Simulation summary

* rubidium calcium tin selenide Rb2CaSn2Se4 (C2/m, #12): PET-OMat-S (machine-learned potential) (remark: without LO-TO splitting) highest optical phonon frequency at Γ 205 cm-1
* Mo2S2SeTe (Pm, #6): MACE-MPA-0+D3(BJ) (machine-learned potential) (remark: without LO-TO splitting) highest optical phonon frequency at Γ 405 cm-1
* cesium potassium bromide CsK2Br3 (Immm, #71): PET-OMat-S (machine-learned potential) (remark: without LO-TO splitting) highest optical phonon frequency at Γ 108 cm-1
* TaPt8 (I4/mmm): DFT (PBEsol) (remark: without LO-TO splitting) highest optical phonon frequency at Γ 180 cm-1
* indium manganese fluoride InMnF3 (C2/m, #12): DFT (PBEsol) (remark: not the ground state; doubtful: it relaxed to a cell whose proportions differ from the given one's by over 8%; without LO-TO splitting) highest optical phonon frequency at Γ 365 cm-1
* Y-Ni-Zn compound YNi2Zn4 (I4/mmm, #139): DFT (PBEsol) (remark: without LO-TO splitting) highest optical phonon frequency at Γ 262 cm-1
* magnesium boride Mg2B (P-3m1, #164): PET-MAD-S 1.6 (machine-learned potential) (remark: without LO-TO splitting) highest optical phonon frequency at Γ 650 cm-1
* Sr-Ca-Pt-Au compound SrCaPtAu (F-43m, #216): DFT-LDA (remark: without LO-TO splitting) highest optical phonon frequency at Γ 197 cm-1
* iridium platinum boride IrPt2B2 (C2/m, #12): PET-OMat-S (machine-learned potential) (remark: without LO-TO splitting) highest optical phonon frequency at Γ 667 cm-1
* Hf-V-Ga compound HfVGa (P4/nmm, #129): PET-MAD-S 1.6 (machine-learned potential) (remark: without LO-TO splitting) highest optical phonon frequency at Γ 286 cm-1
* copper silicide Cu3Si2 (R-3m, #166): DFT (PBEsol) (remark: without LO-TO splitting) highest optical phonon frequency at Γ 340 cm-1
* Mg5Sb (Cmmm): DFT (PBEsol) (remark: without LO-TO splitting) highest optical phonon frequency at Γ 247 cm-1
* TiSiC2 (P3m1): MACE-MPA-0+D3(BJ) (machine-learned potential) (remark: without LO-TO splitting) highest optical phonon frequency at Γ 662 cm-1
* CsPbTlCl6 (P312): PET-OMAD-S (machine-learned potential) (remark: without LO-TO splitting) highest optical phonon frequency at Γ 232 cm-1
* Hg3S2Se (Cmc21): PET-MAD-S 1.6 (machine-learned potential) (remark: without LO-TO splitting) highest optical phonon frequency at Γ 267 cm-1
* Ti4N3 (R-3m): DFT (PBEsol) (remark: without LO-TO splitting) highest optical phonon frequency at Γ 615 cm-1
* manganese rhodium boride Mn2Rh6B (Fm-3m, #225): PET-OMat-S (machine-learned potential) (remark: without LO-TO splitting) highest optical phonon frequency at Γ 637 cm-1
* Zn5S2Te3 (I-4m2, #119): DFT (PBEsol) (remark: without LO-TO splitting) highest optical phonon frequency at Γ 282 cm-1
* Ag-Cu compound Ag9Cu (Pmmm, #47): PET-OMat-S (machine-learned potential) (remark: without LO-TO splitting) highest optical phonon frequency at Γ 159 cm-1
* In5PAs4 (I4/mmm, #139): DFT (PBEsol) (remark: without LO-TO splitting) highest optical phonon frequency at Γ 229 cm-1
* scandium titanium ruthenium silicide Sc2TiRu3Si3 (Amm2, #38): MACE-MPA-0 (machine-learned potential) (remark: without LO-TO splitting) highest optical phonon frequency at Γ 394 cm-1
* AgPSe (Pnma, #62): PET-MAD-S 1.6 (machine-learned potential) (remark: without LO-TO splitting) highest optical phonon frequency at Γ 405 cm-1
* strontium nickel silicide SrNiSi2 (R3m, #160): DFT (PBEsol) (remark: without LO-TO splitting) highest optical phonon frequency at Γ 357 cm-1
* manganese chromium tungsten oxide MnCr2WO8 (Cmmm, #65): PET-OMat-S (machine-learned potential) (remark: not the ground state; without LO-TO splitting) highest optical phonon frequency at Γ 810 cm-1